DFT results

Compound & Space group & System & Method & Remark & Result \\
\hline
(100)-oriented tetragonal MnRaSbF surface & P4/nmm, No. 129 & film 9.0 angstroms in thickness & DFT-PBEsol & not the ground state & mean NN distance 2.601 Å; separation of the film's two opposite outermost atomic planes 7.089 Å; closest atom–atom distance 2.585 Å \\
monoclinic ordered Ga$_{2.5}$Al$_{0.5}$NAs$_2$ & Cm, No. 8 & S$_{\mathrm{N}}$ (site 1 of 2), sublattice concentration 1/6 & DFT-PBEsol & doubtful: it relaxed to a cell whose proportions differ from the given one's by over 8% & ΔE$_{sub}$ -0.9 eV \\
hexagonal SnCa$_3$ & P6$_3$/mmc, No. 194 & Ca$_{\mathrm{Sn}}^{×}$, periodic cell with 24 atoms & DFT-r2SCAN & - & density of states within about 0.4 eV of the Fermi energy 0.643 states/eV per atom \\
monoclinic Sn$_3$Se$_4$ & C2/m, No. 12 & - & optB86b-vdW & - & density of states within about 0.2 eV of the Fermi energy 0.410 states/eV per atom \\